Simulation summary

Lu2Mn12P7 (Pm) by DFT-PBE → volume 13 Å3/atom